Simulation summary

W3O8 in P21, #4, temperature: 300 / Boltzmann equation in r2SCAN+U / mean fractional linewidth ⟨Γ/ω⟩ at T = 300 K from the r2SCAN+U phonon Boltzmann equation: 6.72 % / wave-like tunneling fraction of the lattice thermal conductivity at 300 K from the Boltzmann transport equation with r2SCAN+U: 72.10 %
CuBe3AlO5 in R3m, #160, temperature: 300 / Boltzmann equation in r2SCAN+U / mean fractional linewidth ⟨Γ/ω⟩ at T = 300 K from the r2SCAN+U phonon Boltzmann equation: 0.40 % / wave-like tunneling fraction of the lattice thermal conductivity at 300 K from the Boltzmann transport equation with r2SCAN+U: 0.21 %
paramelaconite (Cu4O3), temperature: 300 / Boltzmann equation in r2SCAN+U / mean fractional linewidth ⟨Γ/ω⟩ at T = 300 K from the r2SCAN+U phonon Boltzmann equation: 1.03 % / wave-like tunneling fraction of the lattice thermal conductivity at 300 K from the Boltzmann transport equation with r2SCAN+U: 2.88 %
MgFeAlO4 in Imma, #74, temperature: 300 / Boltzmann equation in r2SCAN+U / mean fractional linewidth ⟨Γ/ω⟩ at T = 300 K from the r2SCAN+U phonon Boltzmann equation: 0.75 % / wave-like tunneling fraction of the lattice thermal conductivity at 300 K from the Boltzmann transport equation with r2SCAN+U: 1.77 %
CuCrO2 in P63/mmc, temperature: 300 / Boltzmann equation in r2SCAN+U / mean fractional linewidth ⟨Γ/ω⟩ at T = 300 K from the r2SCAN+U phonon Boltzmann equation: 0.73 % / wave-like tunneling fraction of the lattice thermal conductivity at 300 K from the Boltzmann transport equation with r2SCAN+U: 0.34 %